Simulation summary

zinc-blende GaAs in F-43m, As on Ga's site next to B on Ga's site, charge +1, spin 1/2, about Cs symmetry, nucleus: As with 1 As at 2.49 Å and 3 Ga at 2.49 Å, 4.15 Å from the atom with the most spin, mean of 2 alike | HSE06 | quadrupole coupling eQVzz/h of ⁷⁵As 143 MHz | field-gradient asymmetry η 0.03 | net spin on the atom (in its Voronoi cell) 0.081 electrons | net s spin on the atom (in its PAW sphere) 0.002 electrons | net p spin on the atom (in its PAW sphere) 0.040 electrons
wurtzite GaN in P63mc, As on N's site next to interstitial F, charge 0, spin 1/2, about Cs symmetry, nucleus: As with 1 F at 2.15 Å and 4 Ga at 2.30 to 2.40 Å, part of the defect and with the most spin | r²SCAN on HSE06 geometries (remark: this charge is never the stable one) | quadrupole coupling eQVzz/h of ⁷⁵As 239 MHz | net spin on the atom (in its Voronoi cell) 0.358 electrons